Computed values

* H-covered GaN(0001) surface, reaction In(CH3)3(g) + H* → In(CH3)2* + CH4(g) (exchange with a surface group; the molecule's C atom bonds to the surface group's H atom, and the rest of the molecule stays on the surface) at a surface Ga atom, θ(H) = 3/4, in-plane cell area 1.05 nm²: r2SCAN+rVV10 (remark: other bonds change too) net charge of the reacting Ga atom from Bader analysis of the transition state 0.87 e, net charge of the reacting H atom from Bader analysis of the transition state 0.08 e, net charge of the reacting In atom from Bader analysis of the transition state 1.31 e, net charge of the reacting C atom from Bader analysis of the transition state -0.37 e
* Σ5 (210)[001] symmetric tilt coincidence-site-lattice boundary in CsCl-type RuAl with S occupying the Al site, solute concentration at the boundary of 1 atom/1.19 nm²: RPBE (remark: not checked against measurements) solute-induced change in the work of separation per solute atom in the Rice-Wang model, solute staying where cleavage leaves it (negative = embrittling) -0.94 eV
* fragmentation Ta(NH)Cl5(a) → TaCl5(a) + NH(a) on (10-11)-oriented ε-TaN with nitrogen termination: optB88-vdW//rev-vdW-DF2 (remark: the same calculation in rev-vdW-DF2 missed its lab check; further bonds break past the saddle) E_a from the adsorbed reactant 1.58 eV
* B3-type GaN with Gd at 50% cation-site occupancy, stress-free, Ga24Gd24N48 SQS supercell, one configuration: LDA (remark: not checked against measurements) lattice constant a 4.841 Å